Within r2SCAN, RhGeTe (space group Pbca) is found to have a net spin moment of 0.00 μ_B/atom.
Y6Ge4SiTe (space group Cmcm) was studied in r2SCAN, where its net spin moment equals 0.00 μ_B/atom.
ThCdBaTe4 (space group Ama2) was studied in r2SCAN+rVV10, where its net spin moment equals 0.00 μ_B/atom.
Within r2SCAN+rVV10, RhIrC4N4 (space group I4/m) is found to have a net spin moment of 0.00 μ_B/atom.
Within r2SCAN, Re2W3Ba8O24 (space group R-3m) is found to have a net spin moment of 0.00 μ_B/atom.
Within r2SCAN, IrInSi3P4 (space group P1) is found to have a net spin moment of 0.00 μ_B/atom.
Pt6RhGe (space group I4mm) was studied in r2SCAN, where its net spin moment equals 0.00 μ_B/atom.
Re2N (space group P63/mmc) was studied in r2SCAN, where its net spin moment equals 0.00 μ_B/atom.
W6AlN9 (space group P63/mcm) was studied in r2SCAN, where its net spin moment equals 0.00 μ_B/atom.
Within r2SCAN, ZrSc2Y2GdO12 (space group Cm) (remark: the magnetic order is undecided) is found to have a net spin moment of 0.39 μ_B/atom.
Pt2LuNd2 (space group R-3) was studied in r2SCAN (remark: 4f moments left out), where its net spin moment equals 0.00 μ_B/atom.
Ti12Mg5LiO30 (space group Amm2) was studied in r2SCAN (remark: the magnetic order is undecided), where its net spin moment equals 0.02 μ_B/atom.
Cr2GeC (space group Cmcm) was studied in r2SCAN, where its net spin moment equals 0.00 μ_B/atom.
Ba2Mg2RuO2 (space group I4/mmm) was studied in r2SCAN+rVV10, where its net spin moment equals 0.00 μ_B/atom.
AlRe4WV2 (space group I4/mmm) was studied in r2SCAN, where its net spin moment equals 0.00 μ_B/atom.
Be5Cu3PdRh (space group R3m) was studied in HSE06+D3, where its net spin moment equals 0.00 μ_B/atom.